Simulation summary

[hybrid DFT (HSE06)] AlGa in Cmcm (remark: doubtful: it relaxed to a cell whose proportions differ from the given one's by over 8%): electronic density of states near the Fermi level (within about 0.2 eV) = 0.461 states/eV per atom, average Fermi velocity = 11.41 10⁵ m/s
[r2SCAN+D3(BJ)-ATM] Rh₅Cu₂ in Immm, -2.4% uniaxial strain along [001] (remark: doubtful: the average over energy may be far from the value at the Fermi level itself, and can even change the other way): electronic density of states near the Fermi level (within about 0.2 eV) = 1.253 states/eV per atom
[GAM] Ta₄W in I4/m: electronic density of states near the Fermi level (within about 0.2 eV) = 1.004 states/eV per atom
[DFT-PBEsol] RuCo₂GeSi₂ in Amm2, +2% uniaxial strain along [001] (remark: doubtful: the average over energy may be far from the value at the Fermi level itself, and can even change the other way): electronic density of states near the Fermi level (within about 0.2 eV) = 0.600 states/eV per atom